First-principles data

At the DFT (PBEsol) level, a neutral Al vacancy (V_Al) (site 3 of 5) in TiMoAl10 (P312) (36-atom cell, μ_i = μ_i(pure element)) (remark: doubtful: it includes the strain energy of another functional's geometry) shows a ΔE_f of 2.23 eV.
According to DFT (PBEsol), a neutral S vacancy (V_S) in TiS (P-6m2) (36-site supercell, μ_Ti at the Ti-rich limit) has a ΔE_f of 1.36 eV.
According to DFT (PBE), a neutral Nb-on-Ta antisite (site 3 of 3) in Ta5NbN3 (Cm) (27-atom cell, from the pure elements) has a ΔE_f of -0.06 eV.
According to MACE-MPA-0+D3(BJ) (machine-learned potential), a neutral Cl vacancy (V_Cl) (site 1 of 2) in a sheet of Zr4N4Cl3Br (36-atom cell, μ_i = μ_i(pure element)) has a ΔE_f of 3.29 eV.
According to DFT (PBE), a neutral Si vacancy (V_Si) (next to 4 C) in Sn2Si3C4Ge (P3m1) (40-atom cell, μ_i = μ_i(pure element)) has a ΔE_f of 4.05 eV.
At the SevenNet-l3i5+D3(BJ) (machine-learned potential) level, a neutral Ga vacancy (V_Ga) in GaAlP2 (P-4m2) (32-atom cell, μ_i = μ_i(pure element)) shows a ΔE_f of 3.24 eV.
According to DFT (PBE), a neutral N vacancy (next to 4 Al and 2 Sc) in Sc2AlN3 (I4/mmm) (30-atom cell, from the pure elements) has a ΔE_f of 2.56 eV.
According to DFT-LDA, a neutral Sc interstitial in ScCu2InO4 (P-3m1) (32-atom cell, from the pure elements) has a ΔE_f of -0.77 eV.
According to PBEsol+D3, a neutral Ga vacancy (V_Ga) in Na2GaAlO4 (Pc) (32-atom cell, μ_i = μ_i(pure element)) (remark: doubtful: it includes the strain energy of another functional's geometry) has a ΔE_f of 10.22 eV.
According to MACE-MPA-0 (machine-learned potential), a neutral In vacancy (V_In) in ScZnInO4 (Imma) (28-atom cell, μ_i = μ_i(pure element)) has a ΔE_f of 7.16 eV.
At the PBE+D3(BJ) level, a neutral Li interstitial (Li_i) in GeSi2O6 (C2) (36-atom cell, μ_i = μ_i(pure element)) (remark: doubtful: it includes the strain energy of another functional's geometry) shows a ΔE_f of -0.45 eV.
At the DFT (r2SCAN) level, a neutral Cd vacancy in wurtzite CdS (P63mc) (36-atom cell, S-rich) (remark: doubtful: it includes the strain energy of another functional's geometry) shows a ΔE_f of 2.80 eV.